DFT results

## LiBaN (lithium barium nitride) [P4₂/mmc, No. 131]
r2SCAN results
magnetic moment per atom: 0.0 μB/atom

## AlSn₂TaO₆ (aluminum tin tantalum oxide) [R3m, No. 160]
a calculation of effective masses (r²SCAN on HSE06's structure, without spin-orbit coupling) results
smallest principal effective mass of holes: 0.66 m_e
maximum eigenvalue of the hole effective-mass tensor: 0.83 m_e
splitting between the top two valence bands at the VBM: 0.63 eV
smallest splitting between the lowest and next conduction bands near the conduction band minimum: 0.98 eV
minimum splitting between the top two valence bands near the VBM: 0.38 eV
absolute CBM offset between spin channels: 0.00 eV